First-principles data

Within rev-vdW-DF2, Ni(Me-amd)2 adsorbed on Al/Ni-terminated NiAl(110) precovered with 2.4 Me-amd per nm² (1.64 nm² cell, Me-amd: N,N'-dimethylacetamidinate) (remark: an adsorbed state may be short-lived) is found to have an intra-adsorbate C–C bond length of 1.51 Å.